Computed values

At the r2SCAN+rVV10 level, amorphous Hf59Si15Ta14Ti12 oxide (remark: a learned potential made the glass) shows a density of 7.416 g/cm³, a Young's modulus of 123 GPa, a mean coordination of the cations of 5.77, a mean bond length of 2.015 Å and a formation energy of -3.44 eV/atom.

According to r2SCAN+rVV10, amorphous Zn64In17W14Sn5 oxide (remark: a learned potential made the glass) has a density of 5.842 g/cm³, a Young's modulus of 100 GPa, a mean coordination of the cations of 4.72, a mean bond length of 2.006 Å and a formation energy of -1.75 eV/atom.

According to r2SCAN+rVV10, Sn0.61Ga0.32Zn0.07O1.77 glass (remark: a learned potential made the glass) has a density of 6.213 g/cm³, a Young's modulus of 132 GPa, a mean coordination of the cations of 5.52, a mean bond length of 2.021 Å and a formation energy of -1.81 eV/atom.

According to r²SCAN, glassy Co-Fe-Cr-Nb (40 at.% Fe, 10 at.% Cr and 10 at.% Nb, balance Co) (remark: a learned potential made the glass) has a density of 8.149 g/cm³, a mean coordination of 12.7, a mean bond length of 2.612 Å and a formation energy of 0.145 eV/atom.

According to r2SCAN+rVV10, Ge0.44S0.39Te0.17 glass (remark: a learned potential made the glass) has a density of 4.043 g/cm³, a Young's modulus of 25.7 GPa, a mean coordination of 2.85, a mean bond length of 2.416 Å and a formation energy of -0.131 eV/atom.

According to r²SCAN, glassy W0.45B0.32Ta0.23 (remark: a learned potential made the glass) has a density of 15.75 g/cm³, a mean coordination of 11.8, a mean bond length of 2.667 Å and a formation energy of -0.0543 eV/atom.

At the r2SCAN+rVV10 level, In0.69W0.2Ga0.11O1.8 glass (remark: a learned potential made the glass) shows a density of 6.817 g/cm³, a Young's modulus of 91.6 GPa, a mean coordination of the cations of 5.48, a mean bond length of 2.076 Å and a formation energy of -1.95 eV/atom.

At the a learned potential level, Te0.66As0.22Ge0.12 glass shows a density of 5.341 g/cm³, a number density of 29.40 atoms/nm³ and a mean coordination of 2.602.